Simulation summary

formula, system, functional, remark, result
"InAs:Sc (F-43m, N_Sc = 2.8×10²⁰ cm⁻³, 1.56% of In sites)", "non-SOC calculation, ordered array of charge-neutral dopants, undoped r2SCAN+rVV10 cell parameters", TASK on r2SCAN geometries, not checked against measurements, "zone-folding-corrected conduction-band group velocity relative to the undoped band's, at the Fermi level that one electron per dopant would give 0.95; conduction-band unfolding weight at the nominal Fermi energy for one electron per impurity 95 %; fraction of conduction-band weight on scandium at the level one electron per dopant would fill to 1.6 %; contribution of the replaced host atom to the conduction band before doping, at the Fermi level for one electron per dopant 0.9 %"
adlayer of acac on Al/Cu-terminated θ-CuAl2(101), "1.41 nm² cell, acac: acetylacetonate", r2SCAN+rVV10//rev-vdW-DF2, not checked against measurements, "mean formation energy per adsorbate at 0.7 per nm², referenced to CH4(g), H2O(g) and H2(g) 3.88 eV; mean formation energy per adsorbate at 1.4 per nm², referenced to CH4(g), H2O(g) and H2(g) 3.94 eV; mean formation energy per adsorbate at 2.1 per nm², referenced to CH4(g), H2O(g) and H2(g) 4.03 eV; mean formation energy per adsorbate at 2.8 per nm², referenced to CH4(g), H2O(g) and H2(g) 4.16 eV; mean formation energy per adsorbate at 3.6 per nm², referenced to CH4(g), H2O(g) and H2(g) 4.24 eV"
amorphous In-Ga-O with In:Ga = 1:2, hydroxyl's H at interstitial H (charge +1), DFT (r2SCAN), "such values missed their lab check, which had only other elements; a learned potential made the glass; some sites aren't minima in HSE06; some sites include a lasting rearrangement of the glass", "²H C_Q magnitude (mean of 32 sites) 0.225 MHz; ²H nuclear quadrupole coupling constant C_Q (absolute value, minimum over 32 sites) 0.161 MHz; largest absolute ²H quadrupole coupling constant C_Q among 32 sites 0.288 MHz; site-to-site variation in the absolute ²H quadrupole coupling constant C_Q (1σ, 32 sites) 0.040 MHz; average absolute quadrupolar coupling constant C_Q of H-2, 7 sites with its O bonded to 2 Ga 0.242 MHz; site-averaged ²H NMR quadrupolar coupling magnitude C_Q (7 sites whose oxygen is bonded to 2 indium and 1 gallium neighbours) 0.198 MHz"
N substituting for O near the interface of Al2O3 on Al0.25Ga0.75N(0001), "4.7 Å into the amorphous Al2O3 from interface 1, the Ga face, (0001), of Al0.25Ga0.75N against Al2O3, at a site bonded to 3 Al, Fermi level at the VBM of Al0.25Ga0.75N, against N2 molecules and O2 molecules", hybrid DFT (HSE06), one site in one model; not checked against measurements, E^f (q = 0) 5.23 eV; E^f (q = -1) 6.56 eV
monoclinic zirconium oxide, "chlorine on the oxygen site complexed with silicon on the zirconium site (Cl_O–Si_Zr), charge 0, spin 1/2, on the O site with 3 Zr at a mean 2.09 Å, about C1 symmetry, nucleus: Zr with 7 O at 2.05 to 2.32 Å, 5.65 Å from the atom with the most spin", r2SCAN on HSE06 geometries, this charge is never the stable one, atomic spin population (Voronoi partitioning) 0.010 electrons
LiF (100), "ligand transfer F* + SiI(CH3)3 → I* + SiF(CH3)3, which hands I to a top Li atom (originally bonded to 5 F), in-plane supercell area: 1.18 nm2", rev-vdW-DF2//r2SCAN+rVV10, r2SCAN+rVV10 missed its lab check on barriers; the product has a lower form, "overall barrier height with desorption, max(Ej − Ei) for state j after state i 1.45 eV"
amorphous InGaZnO4 surface with 6.9 OH groups per nm², "band of the antisymmetric deformation of CH3 bonded to Al (4 modes per cell) at the reacting site before the step O-H* + O-AlMe2* → (O)2AlMe* + CH4 (earlier: AlMe3 monomer binds at O-H and loses Me as CH4), slab model with a cell area of 1.2 nm²", DFT (PBEsol), "not checked against measurements; one small patch, and a learned potential made the glass; rough, from few k-points", per-cell infrared absorption intensity summed over x and y in the surface plane 9.2 km/mol
(10-10) surface of AlN with one NH2 group bound to each outermost aluminum atom and one hydrogen atom to each outermost nitrogen atom, "C atom (in C5H7O2, which has no bond to the surface; bonded to O and 2 C; one of 2 alike) of reacted acetylacetone (enol) (split into C5H7O2 (with no bond to the surface) and H (on N)), adsorbed at an areal density of 1.08/nm²", r2SCAN ΔSCF on r2SCAN+rVV10 geometries, "its lab check passed, but had no case like this; other products may be lower", "C 1s binding energy (referenced to the vacuum level of the adsorbate-free surface, calibrated to one measured line) 290.75 eV"